Calculated properties

rev-vdW-DF2 run on orthorhombic HfScLuC2 (space group Imm2, no. 44) finished: density of states N(E) averaged over approximately EF ± 0.4 eV = 0.432 states/eV per atom, excess enthalpy over a mechanical mixture of Immm Sc2HfC2 and Immm Lu2HfC2 = 7.527 meV atom⁻¹
PBEsol+DMFT run on MoAl2 (space group P2/m) finished: calculated Eg = 0.00 eV [experiment: MoAl2 (phase not stated): band gap = 0 eV (metallic, no gap)]
evGW@r2SCAN run on trigonal BiSbSSe2 (space group P3m1, no. 156) finished: calculated minimum direct band gap = 0.707 eV
GGA-PBEsol run on tetragonal TiHf3C4 (space group P4/mmm, no. 123) finished: resistivity ρ at 300 K = 19.2 μΩ-cm